DFT results

Compound  Symmetry  System  Functional  Remark  Result
NbSi2  P6222  substitutional Ga impurity at the Si site  r²SCAN  -  net Bader charge of gallium -0.15 e; Ga magnetic moment 0 Bohr magnetons; relaxation volume 2.8 Å^3; minimum Ga-Si distance 2.58 Å; minimum Ga-Nb distance 2.65 Å
bare In0.5Ga0.5As(110)  -  surface Ga atom (bonded to 2 As, and to O of the adsorbate; 1.1 Å below the adsorbate-free surface's top heavy atom) beside reacted O3 (split into O2 (on As and Ga) and O (on As and Ga)), coverage 0.69 per nm²  r2SCAN on r2SCAN+rVV10 geometries  the alloy is an ordered stand-in; other products may be lower  ground-state Bader charge of Ga 0.88 e; Bader charge of Ga with the core hole (hole charge included) 0.85 e
bare GaAs (110) substrate  -  surface Ga atom (bonded to 3 As, and to C of the adsorbate; 0.2 Å below the adsorbate-free surface's top heavy atom) beside intact adsorbed AlEt3, surface coverage 0.74 nm⁻²  r2SCAN on r2SCAN+rVV10 geometries  partly dissociated, with a bond stretched by over 18%  ground-state Bader charge of Ga 0.83 e; Bader charge of Ga with the core hole (hole charge included) 0.79 e
Ga substituted at the W position in non-crystalline Ni55W45  -  unweighted average over sites  r²SCAN  a learned potential made the glass  Ga Bader charge 0.07 e; V_Bader(Ga) 12.7 Å^3; atomic magnetic moment of Ga 0 Bohr magnetons; nearest-neighbor distance of Ga 2.39 Å
non-crystalline HfO2 carrying 6.7 fluorine atoms per nm² of surface  -  Ga atom (bonded to 3 C, and to O of the surface) of intact adsorbed GaMe3, surface coverage 0.84 nm⁻²  r2SCAN on r2SCAN+rVV10 geometries  one small patch, and a learned potential made the glass; the surface is metastable, as it has a lower form  ground-state Bader charge of Ga 1.29 e; Bader charge of Ga with the core hole (hole charge included) 1.57 e; extra electrons in the adsorbate's Bader volumes with the core hole relative to the ground state (overestimate of charge transfer) 0.18
RuTi  Pm-3m  substitutional Ga impurity at the Ru site  r²SCAN  -  net Bader charge of gallium -0.72 e; Ga magnetic moment 0 Bohr magnetons; relaxation volume 1.9 Å^3; minimum Ga-Ti distance 2.69 Å; minimum Ga-Ru distance 3.04 Å
Al3Ru2  I4/mmm  Ga diffusing by the vacancy mechanism, substitutional on the Al site, paired with V_Al  r²SCAN  -  Bader charge of Ga in the lowest-energy configuration 0.33 e; magnetic moment of Ga in the lowest-energy state 0 Bohr magnetons; ground-state relaxation volume -6.1 Å^3; shortest Ga–Ru interatomic distance in the most stable configuration 2.59 Å; shortest Ga–Al interatomic distance in the most stable configuration 2.83 Å
CW  P-6m2  interstitial Ga diffusion  r²SCAN  -  Bader charge of Ga in the lowest-energy configuration 0.32 e; magnetic moment of Ga in the lowest-energy state 0 Bohr magnetons; ground-state relaxation volume 15.7 Å^3; shortest Ga–C interatomic distance in the most stable configuration 1.86 Å; shortest Ga–W interatomic distance in the most stable configuration 2.35 Å
OH-terminated β-Ga2O3(010) with 5.8 terminal and 5.8 bridging hydroxyls per nm²  -  Ga atom (in C4H10Ga; bonded to 2 C, and to 2 O of the surface) of the adsorbed product of the step O-H* + GaEt3 → O-GaEt2* + C2H6, surface coverage 0.73 nm⁻²  r2SCAN on r2SCAN+rVV10 geometries  the product may have lower forms  ground-state Bader charge of Ga 1.48 e; Bader charge of Ga with the core hole (hole charge included) 1.78 e; extra electrons in the adsorbate's Bader volumes with the core hole relative to the ground state (overestimate of charge transfer) 0.26
GaN  -  substitutional Li impurity at the Ga site paired with a substitutional Ge impurity at the Ga site, q = -1  r²SCAN  -  avg. Bader charge (2 Ga sites, 4.2 Å from defect center) 1.61 e; avg. Bader charge (2 Ga sites, 4.5 Å from defect center) 1.61 e
GaP  -  substitutional Sc impurity at the Ga site, charge 0, atom: Ga with 4 P at 2.36 Å, 5.4 Å from the defect  r²SCAN  -  ground-state Bader charge of Ga 0.80 e; Ga Bader charge variation ΔQ with respect to the perfect lattice 0.00 e
Ag  Fm-3m  gallium on a silver site at a coherent twin boundary (CTB) on (111)  r2SCAN (VASP)  -  gallium Bader net charge at the nearest site to the fault plane 0.3 e; d_min(Ga–Ag) at the site closest to the fault plane 2.887 Å; off-center displacement of Ga at the site closest to the fault plane 0.00 Å; Bader charge of Ga far from the fault 0.3 e; shortest Ga–Ag bond length far from the fault 2.887 Å; distance of the Ga atom from its ideal site in the bulk-like region far from the fault 0.00 Å
NV  P-6m2  Ga diffusing by the vacancy mechanism, substitutional on the N site, paired with V_N  r²SCAN  a structure wasn't relaxed in its final electronic state  Bader charge of Ga in the lowest-energy configuration -0.60 e; magnetic moment of Ga in the lowest-energy state 0 Bohr magnetons; ground-state relaxation volume 13.5 Å^3; shortest Ga–V interatomic distance in the most stable configuration 2.21 Å; shortest Ga–N interatomic distance in the most stable configuration 2.76 Å
IrO2  P42/mnm  Ga diffusing by the vacancy mechanism, substitutional on the Ir site, paired with V_Ir  r²SCAN  -  Bader charge of Ga in the lowest-energy configuration 2.04 e; magnetic moment of Ga in the lowest-energy state 0 Bohr magnetons; ground-state relaxation volume -5.7 Å^3; shortest Ga–O interatomic distance in the most stable configuration 1.96 Å
hydroxylated rutile SnO2(110) with 4.7 terminal and 4.7 bridging OH per nm²  -  Ga atom (in C2H5Ga; bonded to C, and to 4 O of the surface) of the adsorbed product of the step O-H* + O-GaEt2* → (O)2GaEt* + C2H6 (earlier: GaEt3 binds at O-H and loses Et as C2H6), surface coverage 0.78 nm⁻²  r2SCAN on r2SCAN+rVV10 geometries  the product may have lower forms  ground-state Bader charge of Ga 1.69 e; Bader charge of Ga with the core hole (hole charge included) 2.00 e; extra electrons in the adsorbate's Bader volumes with the core hole relative to the ground state (overestimate of charge transfer) 0.43
added Ga atom in a-Hf41Si11N48  -  initially placed in the largest voids and relaxed, averaged over sites  r²SCAN  a learned potential made the glass  Bader charge of Ga at the transition state of the easiest hop 0.09 e; volume assigned to gallium by Bader partitioning at the transition state of the lowest-activation-energy hop 18.7 Å^3; local magnetic moment of Ga at the transition state of the lowest-barrier jump 0.1 Bohr magnetons; minimum Ga–neighbour separation at the saddle point of the most facile hop 1.95 Å